Simulation summary

| formula | system | functional | length of the new Zn-O bond in the product [Å] |
|---|---|---|---|
| hydroxylated Y2O3 (bixbyite) (111), 3.1 bridging OH/nm^2 | reaction O-H* + ZnEt2 → O-ZnEt* + C2H6 (first ligand exchange), surface supercell of 1.94 nm² | r2SCAN+rVV10 | 1.91 |